{"compound": "non-crystalline Ta2O5–Al2O3–HfO2–SiO2 (36.7 mol% Ta2O5, 30 mol% Al2O3, 21.7 mol% HfO2, 11.7 mol% SiO2)", "method": "DFT (r2SCAN)", "remark": "a learned potential made the glass", "static k value": 11.9}
{"compound": "amorphous N43Si31H26 at 2.112 g/cm³", "method": "DFT (r2SCAN)", "remark": "a learned potential made the glass", "static k value": 5.76}
{"compound": "non-crystalline Si0.83Ta0.17O1.73N0.24", "method": "DFT (r2SCAN)", "remark": "a learned potential made the glass", "formation energy per atom [eV atom⁻¹]": -2.618}
{"compound": "non-crystalline BaO–HfO2–Ta2O5 (56.5 mol% BaO, 30.5 mol% HfO2, 13 mol% Ta2O5)", "method": "DFT (r2SCAN)", "remark": "a learned potential made the glass", "static k value": 14.4}
{"compound": "non-crystalline Sb36Se33Ge31", "method": "r2SCAN with HSE06's shift", "remark": "a learned potential made the glass", "optical constant n at 1550 nm": 4.580}
{"compound": "non-crystalline In2O3–SnO2–SiO2 (22.7 mol% In2O3, 40.5 mol% SnO2, 36.8 mol% SiO2)", "method": "r2SCAN with HSE06's shift", "remark": "a learned potential made the glass", "optical constant n at 633 nm": 1.905}
{"compound": "amorphous In88Si6Sn6 oxide", "method": "DFT (r2SCAN)", "remark": "a learned potential made the glass", "static k value": 14.4}
{"compound": "amorphous Si71P15Al14 oxide", "method": "r2SCAN with HSE06's shift", "remark": "a learned potential made the glass", "theoretical Tauc optical gap [eV]": 7.32, "optical constant n at 633 nm": 1.497}
{"compound": "non-crystalline Ge39Se38Te23", "method": "r2SCAN with HSE06's shift", "remark": "a learned potential made the glass; this method failed a lab check: Tauc gap, between like materials", "theoretical Tauc optical gap [eV]": 0.866}
{"compound": "non-crystalline Se56.8S23.2Si12Ge8", "method": "a learned potential", "mass per unit volume [g/cc]": 3.198, "total atomic number density [atoms/nm³]": 31.33, "average CN": 2.404}
{"compound": "non-crystalline TiO2–MgO (51 mol% TiO2, 49 mol% MgO)", "method": "DFT (r2SCAN)", "remark": "a learned potential made the glass", "static k value": 20.3}
{"compound": "non-crystalline In2O3–Al2O3–SnO2 (55.5 mol% In2O3, 26.4 mol% Al2O3, 18.2 mol% SnO2)", "method": "r2SCAN with HSE06's shift", "remark": "a learned potential made the glass", "optical constant n at 633 nm": 1.979}
{"compound": "non-crystalline In2O3-Al2O3 (molar ratio 68:32)", "method": "r2SCAN+rVV10", "remark": "a learned potential made the glass", "density (d) [g/cc]": 5.795, "E-modulus [GPa]": 110, "average cation coordination number": 5.22, "avg. bond length [Å]": 2.050, "formation energy per atom [eV atom⁻¹]": -2.23}
{"compound": "amorphous Si68Mg32 oxide", "method": "r2SCAN+rVV10", "remark": "a learned potential made the glass", "density (d) [g/cc]": 2.529, "E-modulus [GPa]": 75.4, "average cation coordination number": 4.16, "avg. bond length [Å]": 1.757, "formation energy per atom [eV atom⁻¹]": -2.96}
{"compound": "amorphous Zr88Sc12 oxide", "method": "DFT (r2SCAN)", "remark": "a learned potential made the glass", "static k value": 22.6}
{"compound": "non-crystalline Se45Ge34Te21", "method": "r2SCAN with HSE06's shift", "remark": "a learned potential made the glass", "optical constant n at 1550 nm": 3.047}
{"compound": "non-crystalline Zr0.56Al0.44O0.82N0.64", "method": "r2SCAN with HSE06's shift", "remark": "a learned potential made the glass", "theoretical Tauc optical gap [eV]": 3.37, "optical constant n at 633 nm": 2.310}
{"compound": "non-crystalline Hf0.68Si0.32O1.41N0.4", "method": "r2SCAN with HSE06's shift", "remark": "a learned potential made the glass", "theoretical Tauc optical gap [eV]": 4.33, "optical constant n at 633 nm": 2.067}
{"compound": "amorphous Y42Sr38Hf20 oxide", "method": "DFT (r2SCAN)", "remark": "a learned potential made the glass", "static k value": 17.0}
{"compound": "non-crystalline SiO2-ZrO2-TeO2 (molar ratio 35:15:50)", "method": "r2SCAN+rVV10", "remark": "a learned potential made the glass", "density (d) [g/cc]": 4.398, "E-modulus [GPa]": 53.9, "average cation coordination number": 4.29, "avg. bond length [Å]": 1.871, "formation energy per atom [eV atom⁻¹]": -2.11}
{"compound": "non-crystalline Te75Ge18Ag7", "method": "r2SCAN with HSE06's shift", "remark": "a learned potential made the glass", "optical constant n at 1550 nm": 5.024}
{"compound": "non-crystalline Ge44Se33S23", "method": "DFT (r2SCAN)", "remark": "a learned potential made the glass", "static k value": 14.3}
{"compound": "a-Fe78B16P6", "method": "DFT (r2SCAN)", "remark": "a learned potential made the glass", "density (d) [g/cc]": 7.241, "mean coordination number (MCN)": 12.2, "avg. bond length [Å]": 2.490, "formation energy per atom [eV atom⁻¹]": -0.0203}
{"compound": "non-crystalline SiO2–CaO–P2O5 (73.9 mol% SiO2, 17.4 mol% CaO, 8.7 mol% P2O5)", "method": "DFT (r2SCAN)", "remark": "a learned potential made the glass", "static k value": 4.77}